Computed values

We ran the study of doping limits (r2SCAN, against HSE06's band edges) on tetragonal YCuOS in P4/nmm and found that its VBM-referenced Fermi energy at the hole-doping limit is -0.19 eV and its n-type doping limit (E$_{CBM}$ − E$_{F}$) is 1.78 eV.

When orthorhombic RbInO$_{2}$ in Pbca is calculated with the study of doping limits (r2SCAN, against HSE06's band edges), the VBM-referenced Fermi energy at the hole-doping limit is 0.98 eV and the n-type doping limit (E$_{CBM}$ − E$_{F}$) is -0.87 eV.

When CsYSeS in P21/m is calculated with the study of doping limits (r2SCAN, against HSE06's band edges), the VBM-referenced Fermi energy at the hole-doping limit is -0.16 eV and the n-type doping limit (E$_{CBM}$ − E$_{F}$) is -0.65 eV.

When tetragonal LiCu$_{4}$Mg$_{9}$BeAl$_{5}$Te$_{20}$ in I$\bar{4}$ is calculated with the study of doping limits (r2SCAN+rVV10, against HSE06's band edges), the VBM-referenced Fermi energy at the hole-doping limit is 0.68 eV, the n-type doping limit (E$_{CBM}$ − E$_{F}$) is 1.39 eV and the lower of the n-type and p-type doping limits is 0.68 eV.